Calculated properties

Calculations on an O atom (bonded to 1 Ga and 2 Zn; to 1 In, 1 Ga and 2 Zn without the defect; 2.74 Å from the defect) at an O vacancy (charge 0; the missing O was bonded to 1 Ga and 2 Zn; nearest metals Ga at 1.4 Å, Zn at 1.8 Å, Ga at 2.9 Å, Zn at 3.1 Å and Ga at 3.8 Å) in amorphous InGaZnO4 of low density (5.53 g/cm³) with r2SCAN meta-GGA (remark: not checked against measurements; a learned potential made the glass; with the core hole its sign may differ) yield an initial-state contribution to the O 1s binding energy shift from the average over O atoms in the defect-free film of -0.26 eV and an initial-state ΔBE(O 1s) vs. the same atom without the defect of -0.24 eV.

With r2SCAN meta-GGA, we obtain for an O atom (bonded to 4 In; 3.07 Å from the defect) at interstitial H (charge -1; as H on metal; nearest metals In at 1.9 Å, In at 2.2 Å, In at 2.5 Å, In at 3.4 Å and In at 3.6 Å) in amorphous mixed oxide of indium, gallium and zinc in the atomic proportions 10:1:1 (remark: not checked against measurements; a learned potential made the glass; usually not the lowest form at this charge; includes a lasting rearrangement of the glass; without the cell's charged background, about 0.2 eV higher per unit of positive charge; with the core hole its sign may differ) an initial-state contribution to the O 1s binding energy shift from the average over O atoms in the defect-free film of -0.24 eV and an initial-state ΔBE(O 1s) vs. the same atom without the defect of 0.05 eV.

Calculations on an O atom (bonded to 2 In and 1 Ga; 3.58 Å from the defect) at an O vacancy (charge +2; the missing O was bonded to 1 In, 1 Ga and 2 Zn; nearest metals Zn at 1.9 Å, Ga at 2.0 Å, In at 2.0 Å, Zn at 2.7 Å and Zn at 3.7 Å) in amorphous mixed oxide of indium, gallium and zinc in the atomic proportions 2:1:1 with r2SCAN meta-GGA (remark: not checked against measurements; a learned potential made the glass; includes a lasting rearrangement of the glass; without the cell's charged background, about 0.2 eV higher per unit of positive charge; with the core hole its sign may differ) yield an initial-state contribution to the O 1s binding energy shift from the average over O atoms in the defect-free film of -0.32 eV and an initial-state ΔBE(O 1s) vs. the same atom without the defect of 0.21 eV.

With r2SCAN meta-GGA, we obtain for an O atom (bonded to 1 In, 1 Ga and 2 Zn; 3.07 Å from the defect) at an O vacancy (charge 0; the missing O was bonded to 1 In and 2 Ga; nearest metals Ga at 1.5 Å, Ga at 1.6 Å, In at 2.3 Å, Zn at 3.1 Å and Ga at 3.4 Å) in amorphous mixed oxide of indium, gallium and zinc in the atomic proportions 1:1:2 (remark: not checked against measurements; a learned potential made the glass; with the core hole its sign may differ) an initial-state contribution to the O 1s binding energy shift from the average over O atoms in the defect-free film of 0.07 eV and an initial-state ΔBE(O 1s) vs. the same atom without the defect of -0.17 eV.

With r2SCAN meta-GGA, we obtain for an O atom (bonded to 4 In and 1 Zn; 2.93 Å from the defect) at an O vacancy holding one H (charge +1; as H on metal; the missing O was bonded to 2 In and 2 Zn; nearest metals Zn at 1.8 Å, In at 2.2 Å, Zn at 2.6 Å, In at 3.1 Å and Ga at 3.1 Å) in amorphous mixed oxide of indium, gallium and zinc in the atomic proportions 3:1:1 (remark: not checked against measurements; a learned potential made the glass; without the cell's charged background, about 0.2 eV higher per unit of positive charge; with the core hole its sign may differ) an initial-state contribution to the O 1s binding energy shift from the average over O atoms in the defect-free film of -0.32 eV and an initial-state ΔBE(O 1s) vs. the same atom without the defect of 0.22 eV.